We ran PBE0 on ordered Si0.5Ge0.5 (P3m1) (uniaxial strain ε = +1.2% along [11-20]) and found that its calculated minimum direct band gap is 1.704 eV.

Measurements on Ge (Fd-3m) find a bulk modulus of 75.8 GPa. When simple cubic Ge is calculated with PET-MAD-S 1.6 (machine-learned potential), the bulk modulus is 71 GPa.

We ran MACE-MPA-0 (machine-learned potential) on La3ScO6 (R3) and found that its lowest Γ-point phonon frequency excluding acoustic modes (imaginary reported as negative) is 92.74 cm⁻¹.

We ran HSE06@PBE on Y6TeO12 (R-3) and found that its calculated minimum direct band gap is 4.400 eV.

We ran DFT-HSE06 on HfSn2PtSe8 (C2/m) and found that its calculated band gap Eg is 0.7 eV.

We ran PBE0@PBE on Cs2FI (R-3m) (at p = 6 GPa) and found that its calculated minimum direct band gap is 5.474 eV.

When AlB3N4 (Pm) (+5.4% shear strain between [100] and [010]) is calculated with GW (G0W0 from PBE), the calculated minimum direct band gap is 4.774 eV.

When GdReO4Cl (P-1) is calculated with PBE+U, the volume per atom is 18 Å³/atom.